Relaxed structures from a DFT study of As on Y's site in YAl3N4 (Cm)

They can include metastable forms and reference structures, such as a clean host or a free molecule. Learned potentials proposed many of the starting structures, and made any amorphous part.

A periodic cell (Al27AsN36Y8, charge -2), relaxed in r2SCAN with forces of up to 0.17 eV/Å left:
72
Lattice="0 -9.8123 0 9.1326 0 5.0285 -8.6343 -4.9061 5.0669" pbc="T T T"
N 0.146 -4.905 1.281
N 0.233 -8.386 1.377
N 0.232 -1.449 1.403
Al 1.835 -4.905 2.107
Al 1.893 -8.27 2.224
Al 1.896 -1.551 2.232
N 2.944 -9.815 2.419
Al -1.356 -4.906 2.4
Al -1.31 -11.387 2.47
Al -1.306 -8.245 2.46
Al 4.823 -9.812 2.676
N -1.229 -6.545 3.38
N -1.235 -3.273 3.392
N -1.232 -9.812 3.508
N 4.868 -8.067 3.493
N 4.697 -4.905 3.477
N 4.871 -1.743 3.496
N -4.657 -6.537 3.911
N -4.664 -3.267 3.909
N 1.169 -11.489 4.046
N -4.681 -9.808 3.957
N 1.17 -8.136 4.037
N 1.278 -4.905 3.98
Al -5.698 -4.905 4.066
Al -5.547 -11.467 4.458
Al 0.36 -9.812 4.543
Al -5.544 -8.15 4.46
Al 6.418 -8.181 4.503
Al 0.349 -6.525 4.488
Al 6.352 -4.903 4.471
Al 0.347 -3.286 4.495
Al 6.421 -1.625 4.506
Y 3.211 -11.348 4.874
Y 3.209 -8.265 4.874
Y -2.732 -6.532 5.043
Y -2.744 -3.281 5.05
Y -8.575 -11.573 5.096
Y -2.765 -9.809 5.057
Y -8.576 -8.049 5.095
As -8.089 -4.93 5.227
Y 3.201 -4.901 5.176
N 3.416 -6.72 6.282
N 3.414 -3.084 6.277
N -2.579 -11.436 6.395
N 3.363 -9.807 6.361
N -2.578 -8.184 6.397
N -2.539 -4.908 6.376
N 0.089 -9.809 6.542
N 6.099 -8.201 6.532
N 0.037 -6.576 6.474
N 5.991 -4.904 6.476
N 0.037 -3.23 6.479
N 6.099 -1.61 6.537
N -5.834 -11.477 6.551
N -5.83 -8.148 6.556
Al 5.063 -9.809 7.102
Al 5.077 -6.61 7.075
Al 5.074 -3.197 7.075
Al -0.875 -11.434 7.155
Al -0.875 -8.184 7.155
Al -0.827 -4.903 7.214
Al 1.842 -6.621 7.319
Al 1.842 -3.182 7.317
Al 1.881 -9.808 7.481
Al -4.023 -11.429 7.555
Al -4.022 -8.191 7.557
N 2.098 -4.9 7.824
N 1.977 -11.45 8.459
N 1.981 -8.166 8.46
N -1.562 -14.714 8.958
N -1.35 -11.415 9.041
N -1.35 -8.202 9.041

A periodic cell (Al27AsN36Y8, charge -1, atomic moments summing to 0.6 μB), relaxed in r2SCAN with forces of up to 0.15 eV/Å left:
72
Lattice="0 -9.8123 0 9.1326 0 5.0285 -8.6343 -4.9061 5.0669" pbc="T T T"
As -0.309 -9.813 0.375
N 0.144 -4.904 1.22
N 0.241 -8.337 1.38
N 0.237 -1.475 1.386
Al 1.832 -4.904 2.021
Al 1.975 -8.25 2.091
Al 1.973 -1.56 2.09
Al -1.345 -11.381 2.419
Al -1.344 -8.241 2.414
Al -1.318 -4.905 2.375
N -1.174 -6.559 3.34
N -1.177 -3.251 3.343
N 4.645 -8.104 3.43
N 4.731 -4.907 3.4
N 4.647 -1.709 3.43
N -1.233 -9.81 3.488
N 1.301 -8.185 3.948
N -4.656 -6.542 3.949
N 1.281 -4.904 3.895
N -4.658 -3.264 3.949
N 1.3 -1.626 3.948
N -4.637 -9.809 3.958
Al 6.283 -8.17 4.428
Al 0.409 -6.548 4.426
Al 6.349 -4.906 4.438
Al 0.406 -3.262 4.426
Al 6.284 -1.641 4.428
Al -5.533 -11.447 4.451
Al 0.403 -9.812 4.471
Al -5.531 -8.172 4.453
Al -5.577 -4.905 4.534
Y -2.7 -6.572 4.957
Y 3.211 -4.906 4.997
Y -2.703 -3.244 4.962
Y -8.599 -11.576 5.06
Y 3.201 -11.451 5.063
Y -2.726 -9.814 5.084
Y 3.2 -8.168 5.063
Y -8.597 -8.044 5.06
N -2.539 -4.911 6.205
N -2.565 -11.474 6.394
N 3.347 -9.81 6.399
N -2.563 -8.154 6.393
N 3.33 -6.509 6.379
N 3.327 -3.299 6.38
N -5.83 -11.443 6.487
N 0.093 -9.812 6.504
N -5.83 -8.177 6.491
N 6.001 -8.164 6.489
N 0.102 -6.537 6.479
N 6.015 -4.902 6.477
N 0.101 -3.274 6.48
N 6.003 -1.645 6.489
N -5.681 -4.905 6.559
Al -0.858 -11.466 7.131
Al 5.054 -9.81 7.117
Al -0.856 -8.157 7.132
Al 5.034 -6.523 7.114
Al -0.884 -4.906 7.093
Al 5.031 -3.282 7.114
Al -4.062 -11.439 7.484
Al 1.851 -9.81 7.498
Al -4.06 -8.185 7.483
Al 1.853 -6.494 7.517
Al 1.85 -3.317 7.519
Al -3.759 -4.905 7.612
N 1.983 -11.448 8.459
N 1.985 -8.173 8.46
N 1.972 -4.905 8.524
N -1.854 -4.905 8.732
N -1.401 -11.458 9.011
N -1.401 -8.164 9.012

A periodic cell (Al27AsN36Y8, charge -1, atomic moments summing to 0.6 μB), relaxed in r2SCAN with forces of up to 0.29 eV/Å left:
72
Lattice="0 -9.8123 0 9.1326 0 5.0285 -8.6343 -4.9061 5.0669" pbc="T T T"
Y 0.012 -6.699 0.018
N 0.137 -4.911 1.229
N 0.231 -8.382 1.325
N 0.26 -1.387 1.316
Al 1.821 -4.905 2.024
Al 1.92 -8.256 2.083
Al 1.958 -1.544 2.087
Al -1.284 -8.236 2.403
Al -1.313 -4.907 2.374
Al -1.285 -1.559 2.407
N -1.168 -6.557 3.349
N -1.147 -3.237 3.33
N 4.705 -4.908 3.407
N 4.632 -1.719 3.448
N -1.226 -9.811 3.474
N 4.607 -8.076 3.47
N 1.29 -4.907 3.913
N 1.293 -1.625 3.948
N -4.637 -9.808 3.966
N 1.284 -8.182 3.959
N -4.65 -6.536 3.982
N -4.633 -3.261 3.972
Al 6.261 -8.15 4.444
Al 0.406 -6.542 4.435
Al 6.331 -4.913 4.433
Al 0.424 -3.267 4.426
Al 6.29 -1.649 4.42
Al -5.532 -11.442 4.482
Al 0.4 -9.809 4.478
Al -5.535 -8.177 4.482
Al -5.485 -4.893 4.623
Y -2.686 -6.58 4.972
Y 3.214 -4.907 5.024
Y -2.669 -3.23 4.963
Y 3.193 -11.462 5.075
Y -2.724 -9.814 5.078
Y 3.168 -8.157 5.1
N -2.577 -4.901 6.211
N -2.577 -11.472 6.403
N 3.352 -9.819 6.404
N -2.578 -8.162 6.396
N 3.298 -6.49 6.445
N 3.322 -3.311 6.426
N -5.84 -11.443 6.491
N 0.091 -9.817 6.514
N -5.842 -8.172 6.497
N 6.016 -8.166 6.502
N 0.086 -6.525 6.505
N 6.007 -4.905 6.491
N 0.102 -3.287 6.518
N 6.04 -1.632 6.49
N -5.659 -4.895 6.598
Al 5.067 -9.806 7.121
Al -0.876 -8.168 7.146
Al 5.031 -6.525 7.139
Al -0.934 -4.908 7.102
Al 5.049 -3.279 7.128
Al -0.875 -11.461 7.156
Al -4.088 -11.44 7.491
Al 1.857 -9.818 7.516
Al -4.077 -8.186 7.494
Al 1.814 -6.518 7.577
Al -3.782 -4.889 7.649
Al 1.851 -3.279 7.552
N 1.987 -11.447 8.488
N 1.984 -8.189 8.488
N -1.937 -14.695 8.739
N 1.988 -4.885 8.678
N -1.426 -11.452 9.019
N -1.439 -8.192 9.004
As 0.445 -5.084 9.934
Y 0.494 -8.031 10.09

A periodic cell (Al27AsN36Y8, charge -1, atomic moments summing to 0.7 μB), relaxed in r2SCAN with forces of up to 0.30 eV/Å left:
72
Lattice="0 -9.8123 0 9.1326 0 5.0285 -8.6343 -4.9061 5.0669" pbc="T T T"
N 0.15 -4.866 1.271
N 0.155 -1.464 1.318
N 0.182 -8.293 1.388
Al 1.882 -8.226 2.088
Al 1.835 -4.894 2.052
Al 1.838 -1.552 2.06
Al -1.315 -8.216 2.449
Al -1.305 -4.886 2.411
Al -1.309 -1.568 2.419
N 4.734 -8.173 3.431
N -1.174 -6.54 3.395
N 4.709 -4.901 3.432
N -1.191 -3.243 3.397
N -1.228 -9.8 3.496
N 4.71 -1.65 3.454
N 1.297 -4.897 3.935
N 1.289 -11.431 3.954
N -4.627 -9.817 3.971
N 1.312 -8.179 3.975
N -4.59 -6.563 3.983
N -4.614 -3.278 3.992
Al 0.426 -6.542 4.447
Al 0.408 -3.26 4.445
Al -5.512 -11.455 4.488
Al 0.403 -9.806 4.487
Al -5.51 -8.18 4.485
Al 6.35 -8.179 4.453
Al -5.501 -4.931 4.527
Al 6.339 -4.897 4.461
Al 6.327 -1.655 4.487
Y 3.244 -8.198 5.04
Y -2.654 -6.547 5.037
Y -2.667 -3.276 5.039
Y -8.61 -11.536 5.057
Y -2.72 -9.816 5.087
Y -8.604 -8.023 5.069
Y 3.217 -4.912 5.053
Y 3.205 -1.652 5.061
N -2.559 -11.465 6.407
N 3.367 -9.823 6.391
N -2.561 -8.167 6.416
N 3.382 -6.559 6.379
N -2.546 -4.915 6.386
N 3.34 -3.289 6.415
N -5.817 -11.455 6.527
N 0.105 -9.815 6.528
N -5.827 -8.157 6.515
N 6.046 -8.183 6.499
N 0.121 -6.545 6.508
N 6.026 -4.907 6.503
N 0.103 -3.28 6.501
N 6.019 -1.639 6.511
N -5.733 -4.901 6.556
Al 5.071 -9.819 7.129
Al 5.081 -6.547 7.136
Al -0.852 -4.913 7.148
Al 5.054 -3.279 7.142
Al -0.855 -11.458 7.156
Al -0.855 -8.175 7.158
Al -4.042 -11.45 7.517
Al 1.886 -9.817 7.511
Al -4.059 -8.166 7.513
Al 1.899 -6.569 7.498
Al -4.003 -4.917 7.528
Al 1.849 -3.298 7.564
N 2.027 -11.438 8.483
N 2.022 -8.189 8.475
N 2.091 -4.977 8.475
N -1.43 -11.432 9.018
N -1.411 -8.177 9.025
N -1.5 -4.945 8.99
As 0.451 -14.349 9.816

A periodic cell (Al27AsN36Y8), relaxed in r2SCAN with forces of up to 0.20 eV/Å left:
72
Lattice="0 -9.8123 0 9.1326 0 5.0285 -8.6343 -4.9061 5.0669" pbc="T T T"
As 0.009 -9.814 0.119
N 0.068 -8.368 1.336
N 0.148 -4.906 1.287
N 0.068 -1.448 1.339
Al 1.845 -8.239 2.069
Al 1.843 -4.906 2.081
Al 1.844 -1.575 2.07
Al -1.332 -4.904 2.418
Al -1.387 -11.405 2.488
Al -1.386 -8.216 2.486
N -1.197 -6.547 3.407
N 4.704 -4.907 3.442
N -1.198 -3.263 3.409
N -1.251 -9.81 3.508
N 4.783 -8.195 3.454
N 4.782 -1.617 3.454
N 1.266 -8.188 3.92
N 1.298 -4.905 3.948
N 1.264 -1.621 3.92
N -4.655 -9.809 3.98
N -4.593 -6.549 3.978
N -4.594 -3.259 3.979
N 7.369 -9.811 4.104
Al -5.543 -4.905 4.4
Al -5.514 -11.46 4.477
Al 0.378 -9.811 4.489
Al -5.514 -8.16 4.478
Al 6.369 -8.17 4.522
Al 0.41 -6.544 4.452
Al 6.339 -4.905 4.471
Al 0.41 -3.266 4.452
Al 6.368 -1.639 4.522
Y 3.212 -11.408 4.997
Y 3.214 -8.214 4.996
Y -8.599 -11.533 5.072
Y -2.751 -9.812 5.096
Y -8.6 -8.09 5.071
Y -2.66 -6.515 5.081
Y 3.217 -4.905 5.1
Y -2.664 -3.295 5.081
N 3.409 -6.623 6.335
N 3.409 -3.188 6.335
N -2.56 -11.462 6.418
N 3.354 -9.811 6.384
N -2.561 -8.161 6.418
N -5.852 -11.478 6.531
N 0.108 -9.81 6.524
N 6.036 -8.189 6.523
N -5.851 -8.146 6.533
N 0.126 -6.562 6.492
N -5.77 -4.907 6.535
N -2.467 -4.906 6.485
N 6.024 -4.904 6.498
N 0.127 -3.248 6.494
N 6.035 -1.619 6.523
Al -0.845 -11.447 7.15
Al 5.045 -9.81 7.14
Al 5.076 -6.557 7.13
Al 5.075 -3.25 7.131
Al -0.846 -8.175 7.15
Al -0.738 -4.905 7.196
Al 1.913 -6.556 7.449
Al -4.034 -11.464 7.536
Al 1.886 -9.81 7.505
Al -4.035 -8.16 7.538
Al -3.999 -4.906 7.522
Al 1.912 -3.254 7.451
N 2.151 -4.905 8.227
N 2.004 -11.451 8.481
N 2.004 -8.171 8.481
N -1.394 -11.444 9.033
N -1.396 -8.177 9.033

A periodic cell (Al27AsN36Y8, charge +1, atomic moments summing to 0.8 μB), relaxed in r2SCAN with forces of up to 0.14 eV/Å left:
72
Lattice="0 -9.8123 0 9.1326 0 5.0285 -8.6343 -4.9061 5.0669" pbc="T T T"
N 0.165 -8.417 1.226
N 0.166 -1.398 1.229
N 0.147 -4.906 1.273
Al 1.893 -8.234 2.06
Al 1.842 -4.906 2.054
Al 1.894 -1.58 2.06
Al -1.354 -8.229 2.408
Al -1.336 -4.905 2.39
Al -1.354 -1.578 2.408
N -1.18 -6.572 3.346
N -1.178 -3.237 3.346
N -1.225 -9.81 3.434
N 4.71 -8.175 3.448
N 4.704 -4.907 3.412
N 4.71 -1.637 3.447
N 1.286 -8.185 3.9
N 1.285 -4.906 3.922
N 1.286 -1.628 3.901
N -4.652 -9.81 3.962
N -4.641 -6.527 3.989
N -4.641 -3.281 3.989
Al 0.396 -9.812 4.449
Al 0.412 -6.545 4.421
Al 6.323 -4.906 4.442
Al 0.413 -3.266 4.421
Al -5.533 -11.449 4.479
Al -5.533 -8.173 4.479
Al 6.312 -8.153 4.472
Al 6.312 -1.658 4.472
Al -5.51 -4.905 4.57
As 9.104 -9.814 5.036
Y -2.671 -6.537 5.019
Y 3.203 -4.905 5.035
Y -2.671 -3.276 5.02
Y -2.722 -9.813 5.052
Y 3.195 -8.15 5.054
Y 3.197 -1.658 5.055
N -2.578 -11.467 6.384
N 3.332 -9.81 6.373
N -2.578 -8.159 6.384
N 3.312 -6.507 6.432
N -2.547 -4.907 6.396
N 3.312 -3.303 6.433
N -5.851 -11.468 6.51
N 0.089 -9.811 6.488
N -5.85 -8.157 6.511
N 6.009 -8.172 6.491
N 0.105 -6.538 6.503
N 6.005 -4.903 6.489
N 0.106 -3.273 6.505
N 6.009 -1.635 6.489
N -5.746 -4.906 6.555
Al -0.872 -11.448 7.131
Al 5.037 -9.809 7.121
Al -0.873 -8.175 7.132
Al 5.039 -6.524 7.14
Al -0.843 -4.905 7.128
Al 5.039 -3.284 7.141
Al -4.055 -11.458 7.502
Al 1.851 -9.811 7.491
Al -4.054 -8.166 7.504
Al 1.828 -6.552 7.527
Al -4.016 -4.906 7.525
Al 1.828 -3.258 7.528
N 1.977 -11.438 8.484
N 1.977 -8.185 8.484
N 1.897 -4.905 8.69
N -1.418 -11.444 9.006
N -1.419 -8.178 9.008
N -1.439 -4.904 9.011
Y 0.503 -11.513 10.089
Y 0.503 -8.111 10.089

A periodic cell (Al27AsN36Y8, charge -1, atomic moments summing to 0.7 μB), relaxed in r2SCAN with forces of up to 0.31 eV/Å left:
72
Lattice="0 -9.8123 0 9.1326 0 5.0285 -8.6343 -4.9061 5.0669" pbc="T T T"
N 0.143 -8.355 1.31
N 0.14 -4.944 1.267
N 0.169 -1.525 1.39
Al 1.825 -4.918 2.049
Al 1.827 -8.26 2.056
Al 1.872 -1.588 2.085
Al -1.318 -8.242 2.417
Al -1.316 -4.922 2.404
Al -1.329 -1.597 2.447
N -1.196 -6.567 3.391
N 4.701 -4.91 3.427
N -1.189 -3.273 3.396
N 4.724 -1.633 3.43
N -1.237 -9.825 3.491
N 4.703 -8.162 3.455
N 1.279 -8.194 3.947
N 1.285 -4.911 3.931
N -4.601 -13.06 3.979
N -4.638 -9.805 3.971
N -4.624 -6.529 3.991
N 1.299 -1.63 3.97
Al 0.4 -6.551 4.441
Al 0.412 -3.269 4.444
Al -5.52 -11.444 4.482
Al 0.391 -9.817 4.485
Al -5.52 -8.166 4.486
Al 6.32 -8.155 4.485
Al -5.515 -4.88 4.523
Al 6.329 -4.91 4.46
Al 6.339 -1.631 4.454
Y 3.232 -11.428 5.033
Y -2.676 -6.536 5.036
Y 3.207 -4.902 5.048
Y -2.668 -3.254 5.037
Y -8.611 -11.6 5.066
Y -2.728 -9.807 5.08
Y 3.193 -8.156 5.054
N -2.572 -11.453 6.416
N 3.357 -9.801 6.387
N -2.57 -8.158 6.404
N 3.332 -6.526 6.412
N -2.555 -4.892 6.384
N 3.369 -3.251 6.378
N -5.836 -11.467 6.51
N 0.098 -9.804 6.526
N -5.827 -8.171 6.525
N 6.011 -8.17 6.51
N 0.091 -6.528 6.493
N 6.014 -4.904 6.501
N 0.107 -3.262 6.504
N 6.032 -1.623 6.499
N -5.743 -4.912 6.554
Al 5.06 -9.799 7.13
Al 5.045 -6.535 7.142
Al -0.86 -4.894 7.144
Al 5.069 -3.262 7.13
Al -0.865 -11.441 7.158
Al -0.865 -8.162 7.152
Al -4.07 -11.459 7.513
Al 1.879 -9.803 7.51
Al -4.052 -8.17 7.517
Al -4.014 -4.892 7.525
Al 1.886 -3.241 7.499
Al 1.837 -6.511 7.559
N 2.012 -11.433 8.471
N 2.018 -8.182 8.481
N 2.081 -4.835 8.467
N -1.501 -14.676 8.993
N -1.422 -11.442 9.024
N -1.443 -8.187 9.013
As 0.439 -5.278 9.818
Y 0.506 -8.086 10.084

A periodic cell (Al54AsN72Y17, charge -2), relaxed in r2SCAN:
144
Lattice="-6.4205 -3.2708 -10.0826 -5.9223 -11.4476 0.0128 -11.8446 6.5415 0.0256" pbc="T T T"
Y -18.344 -9.785 -10.054
Y -12.338 -8.278 -10.061
Y -12.333 -1.648 -10.064
Y -18.349 -6.531 -10.033
As -23.594 -8.208 -9.851
N -12.14 -10.007 -8.815
N -18.101 -1.457 -8.81
N -12.12 0.012 -8.752
N -12.06 -13.317 -8.652
N -18.088 -8.171 -8.693
N -12.165 -6.597 -8.747
N -18.048 -4.856 -8.749
N -12.165 -3.307 -8.734
N -15.397 -9.825 -8.603
N -9.516 -8.208 -8.642
N -15.414 -6.543 -8.587
N -21.305 -4.978 -8.576
N -9.491 -4.92 -8.618
N -15.426 -3.226 -8.597
N -9.478 -1.659 -8.612
N -15.384 0.062 -8.564
N -17.999 1.833 -8.608
Al -10.451 -9.898 -8.019
Al -16.379 -8.185 -7.987
Al -10.459 -6.564 -8.01
Al -16.36 -4.881 -7.958
Al -10.458 -3.293 -7.996
Al -16.413 -1.554 -8.02
Al -10.422 -0.014 -7.99
Al -22.243 -6.633 -7.791
Al -16.337 1.701 -7.8
Al -13.608 -9.89 -7.675
Al -19.57 -1.584 -7.66
N -15.319 3.251 -7.664
Al -13.645 -6.563 -7.622
Al -19.518 -4.89 -7.612
Al -7.732 -4.841 -7.623
Al -13.648 -3.286 -7.609
Al -7.709 -1.72 -7.63
Al -13.576 0.009 -7.609
Al -19.426 -8.179 -7.389
N -13.487 -11.498 -6.673
N -13.455 -8.242 -6.718
N -7.637 -6.508 -6.68
N -19.422 -3.223 -6.699
N -13.454 -1.643 -6.673
N -19.294 -6.439 -6.574
N -13.574 -4.931 -6.621
N -7.639 -3.275 -6.566
N -13.365 1.539 -6.541
N -16.995 -1.596 -6.159
N -10.992 -9.836 -6.138
N -16.938 -8.187 -6.106
N -11.039 -6.549 -6.135
N -16.878 -4.853 -6.086
N -11.038 -3.303 -6.124
N -10.929 -0.044 -6.104
N -5.156 -1.611 -5.996
N -17.037 1.589 -5.972
Al -11.901 -11.446 -5.561
Al -11.884 -8.209 -5.639
Al -17.762 -6.502 -5.554
Al -6.052 -6.544 -5.586
Al -11.95 -4.923 -5.621
Al -17.829 -3.237 -5.638
Al -11.883 -1.644 -5.609
Al -6.017 -3.272 -5.533
Al -11.83 1.579 -5.531
Y -15.027 -1.486 -5.156
Y -9.038 -9.814 -5.056
Y -14.97 -8.293 -5.129
Y -20.895 -6.568 -5.065
Y -15.02 1.711 -5.1
Y -9.121 -6.531 -5.044
Y -9.147 -3.281 -4.985
Y -9.014 -0.059 -5.016
Y -15.019 -4.882 -4.876
N -14.854 -6.722 -3.794
N -14.849 -3.04 -3.803
N -8.963 -11.46 -3.74
N -9.022 -8.165 -3.698
N -14.914 0.08 -3.698
N -8.98 1.592 -3.679
N -14.916 3.273 -3.67
N -12.216 -8.206 -3.593
N -18.181 -6.6 -3.598
N -6.36 -6.542 -3.559
N -12.28 -4.904 -3.588
N -9.022 -4.926 -3.649
N -18.223 -3.201 -3.648
N -8.979 -1.661 -3.63
N -12.187 -1.603 -3.568
N -6.331 0.005 -3.552
N -6.346 -3.283 -3.524
N -12.201 1.623 -3.532
Al -7.318 -8.16 -2.953
Al -13.198 -6.605 -2.99
Al -13.196 -3.189 -2.987
Al -19.091 -4.915 -2.878
Al -7.307 -4.91 -2.917
Al -7.267 -1.64 -2.905
Al -13.215 0.016 -2.95
Al -7.273 1.626 -2.932
Al -13.209 3.253 -2.945
Al -16.43 -3.165 -2.771
Al -16.413 -6.617 -2.738
Al -10.486 -8.185 -2.578
Al -4.556 -3.28 -2.593
Al -16.397 0.024 -2.588
Al -4.47 -0.008 -2.579
Al -10.454 1.631 -2.563
Al -10.509 -4.913 -2.549
Al -10.465 -1.625 -2.535
N -16.157 -4.882 -2.274
N -10.372 -9.804 -1.593
N -10.389 -6.549 -1.561
N -4.439 -4.904 -1.595
N -4.449 -1.656 -1.612
N -16.3 -1.625 -1.615
N -10.336 0.006 -1.557
N -10.358 3.282 -1.601
N -10.39 -3.279 -1.545
N -2.038 -0.004 -1.167
N -7.859 -8.185 -1.082
N -13.809 -6.53 -1.145
N -7.862 -4.914 -1.053
N -13.805 -3.269 -1.146
N -13.778 -0.016 -1.078
N -7.85 1.661 -1.063
N -13.771 3.265 -1.076
Al -14.844 -4.895 -0.981
N -7.86 -1.635 -1.042
Al -8.723 -9.868 -0.588
Al -8.747 -6.564 -0.55
Al -14.677 -1.653 -0.586
Al -2.8 -1.594 -0.612
Al -14.655 1.639 -0.563
Al -8.749 3.303 -0.575
Al -8.753 -3.28 -0.53
Al -8.73 0.013 -0.533
Y -5.923 -8.447 -0.03
Y -5.914 -1.678 0.007
Y -11.851 0.086 0.021
Y -11.854 3.536 -0.015

A periodic cell (Al54AsN72Y17, charge -1, atomic moments summing to 0.6 μB), relaxed in r2SCAN:
144
Lattice="-6.4205 -3.2708 -10.0826 -5.9223 -11.4476 0.0128 -11.8446 6.5415 0.0256" pbc="T T T"
Y -12.289 -11.643 -10.069
Y -18.239 -9.816 -10.041
Y -18.262 -6.526 -10.04
Y -18.236 -3.203 -10.033
Y -18.175 0.185 -10.011
As -6.644 -3.515 -9.681
N -12.136 -13.395 -8.772
N -12.158 -9.928 -8.8
N -12.18 -3.308 -8.757
N -18.058 -8.171 -8.708
N -12.177 -6.583 -8.75
N -18.095 -4.873 -8.71
N -18.08 -1.526 -8.728
N -12.143 -0.029 -8.728
N -15.428 -9.812 -8.625
N -9.502 -8.191 -8.607
N -15.423 -6.527 -8.609
N -21.355 -4.952 -8.585
N -9.497 -4.937 -8.561
N -15.431 -3.255 -8.605
N -9.504 -1.658 -8.613
N -15.371 0 -8.583
N -21.232 -8.197 -8.531
N -17.945 1.707 -8.461
Al -10.475 -9.855 -8.013
Al -16.364 -8.172 -7.976
Al -22.257 -6.644 -7.966
Al -10.483 -6.568 -7.987
Al -16.389 -4.89 -7.97
Al -10.487 -3.296 -7.997
Al -16.377 -1.602 -7.971
Al -10.443 -0.013 -7.97
Al -16.218 1.65 -7.861
Al -13.65 -9.865 -7.684
Al -7.746 -1.748 -7.659
Al -19.508 -8.177 -7.57
Al -13.661 -6.563 -7.64
Al -19.567 -4.902 -7.587
Al -7.735 -4.879 -7.566
Al -13.646 -3.285 -7.619
Al -19.556 -1.601 -7.602
Al -13.611 -0.017 -7.605
N -13.529 -11.523 -6.782
N -13.539 -8.227 -6.681
N -19.435 -6.535 -6.593
N -7.582 -6.526 -6.61
N -13.545 -4.934 -6.639
N -7.612 -3.285 -6.558
N -19.446 -3.245 -6.627
N -13.51 -1.652 -6.625
N -13.487 1.617 -6.62
N -11.062 -9.832 -6.165
N -5.119 -1.657 -6.172
N -16.948 -8.165 -6.102
N -11.04 -6.563 -6.119
N -16.954 -4.89 -6.097
N -11.062 -3.291 -6.134
N -16.943 -1.622 -6.101
N -10.982 -0.01 -6.098
N -16.858 1.639 -5.986
Al -11.964 -11.475 -5.656
Al -11.938 -8.202 -5.633
Al -17.832 -6.527 -5.56
Al -11.936 -4.926 -5.609
Al -5.98 -3.281 -5.571
Al -17.838 -3.248 -5.58
Al -11.899 -1.631 -5.592
Al -11.867 1.624 -5.584
Al -17.807 0.021 -5.55
Y -9.143 -9.777 -5.07
Y -9.133 -13.073 -5.041
Y -15.019 -8.132 -5.029
Y -9.105 -6.532 -5.023
Y -15.03 -4.881 -5
Y -9.158 -3.281 -5.02
Y -15.012 -1.609 -5.01
Y -8.982 0.004 -5.023
Y -14.92 1.667 -4.935
N -8.86 -11.412 -3.799
N -6.629 0.005 -3.825
N -8.967 -8.168 -3.674
N -14.9 -6.512 -3.652
N -8.976 -4.907 -3.664
N -14.893 -3.241 -3.663
N -9.05 -1.655 -3.69
N -9.051 1.688 -3.711
N -12.245 -8.175 -3.591
N -12.228 -4.901 -3.564
N -12.243 -1.632 -3.552
N -14.885 0.003 -3.634
N -12.252 1.653 -3.55
N -14.867 3.333 -3.618
N -18.107 -6.521 -3.524
N -6.297 -6.521 -3.549
N -18.109 -3.228 -3.544
N -6.296 -3.244 -3.548
Al -7.311 -1.595 -2.998
Al -7.308 1.615 -3.013
Al -7.257 -8.159 -2.935
Al -13.194 -6.533 -2.925
Al -19.019 -4.865 -2.925
Al -7.266 -4.88 -2.936
Al -13.197 -3.266 -2.917
Al -13.182 0.002 -2.9
Al -13.162 3.319 -2.884
Al -10.477 -8.156 -2.591
Al -10.466 -4.896 -2.564
Al -4.524 -3.235 -2.566
Al -10.496 -1.625 -2.574
Al -10.489 1.661 -2.579
Al -16.375 -6.488 -2.512
Al -16.366 -3.264 -2.527
Al -16.372 0.022 -2.539
Al -3.878 0.039 -2.258
N -10.332 -9.729 -1.562
N -10.339 -6.529 -1.589
N -16.265 -4.865 -1.55
N -4.38 -4.874 -1.59
N -10.357 -3.263 -1.576
N -16.247 -1.604 -1.558
N -10.36 0.015 -1.593
N -10.33 3.283 -1.573
N -4.354 -1.64 -1.547
N -2.219 0.08 -1.276
N -7.792 -8.139 -1.054
N -13.747 -6.536 -1.055
N -7.833 -4.882 -1.073
N -13.76 -3.266 -1.052
N -7.853 -1.614 -1.109
N -7.843 1.631 -1.121
N -13.74 0.011 -1.037
N -13.69 3.296 -1.003
Al -8.713 -6.525 -0.563
Al -8.729 -3.254 -0.574
Al -8.733 0.009 -0.587
Al -8.701 3.271 -0.587
Al -8.721 -9.73 -0.507
Al -14.693 -4.902 -0.521
Al -14.63 -1.626 -0.542
Al -2.733 -1.617 -0.482
Al -14.611 1.665 -0.525
Y -5.895 -4.972 -0.004
Y -5.922 -1.671 -0.03
Y -5.927 1.617 -0.014
